(401)-oriented Pb2Tm5Ge2 surface in Cmce, No. 64 / r²SCAN / surface formation energy: 1.17 J/m^2
NiV2O6 in P-1 / r²SCAN+DMFT at 600 K with no U on the anions, paramagnetic, at long wavelengths / DMFT refractive index n in the long-wavelength limit: 2.41
Mo3Zr3GeC5 in R3m, No. 160 / isotropic Eliashberg theory in r²SCAN / isotropic Eliashberg Tc (r2SCAN): 22.5 K
Heusler InZrPd2 / r²SCAN / volume: 17.8 Å³ per atom
SnRh in P-62m, No. 189, spin-orbit: if heavy / the bands' velocities (r²SCAN, with PBEsol's spin-orbit correction) / unscreened plasma frequency ωp from the r²SCAN functional: 5.29 eV
AlAs, temperature: 300 / r²SCAN / c-axis lattice thermal conductivity at room temperature from the Boltzmann transport equation with r2SCAN: 102.14 W m⁻¹ K⁻¹ [experiment: thermal conductivity = 84 W/(m K) (bulk, approximate value)]
beta-GaO(OH) in Pmn21 / r²SCAN+rVV10 / crystallographic density Dx: 5.47 g cm⁻³ / ΔE vs. competing phases: 10 meV atom⁻¹ / cohesive energy Ec: 4.54 eV/atom [experiment: GaO(OH) (orthorhombic, Pnma): density = 5.2 g/cm³]
ZnMg31O32 in Pm-3m, No. 221 / r²SCAN / high-frequency dielectric constant ε∞ (r2SCAN): 3.04
InSb3Te6 in P21/m / r²SCAN+rVV10 / K0: 25 GPa
LiCuSi in Pnma, (210) surface / PBEsol / surface formation energy: 0.75 J/m^2
GdB3O6 in P-6c2 / HSE06 / calculated direct band gap: 5.89 eV
RbAsP2O7 in C2, No. 5 / HSE06 / calculated direct band gap: 6.40 eV / bandgap calculated with spin–orbit coupling (SOC): 6.31 eV
AlZnAsSe in R3m, No. 160 / HSE06 with spin-orbit coupling where it matters, over all directions / me*: 0.15 m_e
TaCsO3 in R-3, No. 148 / r²SCAN / average sound velocity vm: 2.21 km/s / maximum sound velocity over all directions: 5.37 km/s / lowest elastic wave velocity along any direction: 1.67 km/s / characteristic acoustic impedance of the polycrystalline material: 25.2 MRayl / Cahill minimum thermal conductivity κ_min at room temperature: 0.62 W m⁻¹ K⁻¹
AlCrB2O6 in R-3, No. 148, temperature: 300 / Boltzmann equation in the hybrid HSE06 (remark: without scattering by spins) / average κL at room temperature (HSE06, BTE): 39.87 W m⁻¹ K⁻¹ / lowest principal lattice thermal conductivity (LTC) at room temperature from an HSE06 phonon BTE calculation: 35.87 W m⁻¹ K⁻¹ / anisotropy factor κ_lat(max)/κ_lat(min) at room temperature from the BTE with the HSE06 hybrid functional: 1.17
(10-1)-oriented NdO2H2F surface in P21/m, No. 11 / r²SCAN+rVV10 / surface formation energy: 0.59 J/m^2
CrWS4 in P-6m2 / r²SCAN+rVV10 / K0: 51 GPa
Fe2Mn3N3 in I4/mmm, No. 139 / r²SCAN / crystallographic density Dx: 6.36 g cm⁻³ / ΔE vs. competing phases: 42 meV atom⁻¹ / cohesive energy Ec: 4.57 eV/atom / DOS at the Fermi level: 0.40 per eV per atom
Y7ZrW4N16 in R-3m / r²SCAN / E_form: -1.27 eV/atom
BiAg6Li9Na3Sb5 in P-4m2, No. 115 / r²SCAN / total magnetic moment per atom: 0.00 μB per atom
(211)-oriented Al2Tc2HfSc3 surface in Pn-3m, No. 224 / r²SCAN (remark: perhaps lowered by a distortion) / surface formation energy: 2.02 J/m^2
(100)-oriented NbTbO4 surface in I41/amd, No. 141 / r²SCAN (remark: 4f levels left out) / ionisation energy: 7.51 eV
PdMnO4 in P2/c, No. 13 / r²SCAN+U / shear modulus G: 117 GPa / elastic modulus: 299 GPa
Ti2GeO6 in P42/mnm, No. 136 / r²SCAN+U / volume: 10.1 Å³ per atom
SnInCo3S2 in R-3m, No. 166 / r²SCAN / K0: 114 GPa
Ga4OSe4 in Cm, No. 8 / r²SCAN / volume: 24.2 Å³ per atom
V2Sm2O7 in Fd-3m, No. 227 / r²SCAN+U (remark: 4f levels left out) / calculated bandgap energy: 0.37 eV
Ga5La3O12 in Ia-3d, No. 230 / r²SCANh / static relative permittivity: 13.1
CH in R-3m, No. 166 / HSE06 / calculated bandgap energy: 4.74 eV
Al6Mg5O14 in P2/m, No. 10 / r²SCAN / volume: 9.4 Å³ per atom
Sn3Zr5O in P63/mcm, No. 193, spin-orbit: if heavy / Ziman's formula (on r²SCAN's electron-phonon coupling, with PBEsol's spin-orbit correction) / phonon-limited TCR at room temperature (r2SCAN, including any SOC correction): 0.366 % per K
ScYTe3Se in P-1, No. 2, temperature: 600, bands: hse06, carriers: electrons, doping: 19 / r²SCAN's bands fitted to HSE06's (with spin-orbit coupling) / bandgap of the input band structure (HSE06 with SOC): 0.72 eV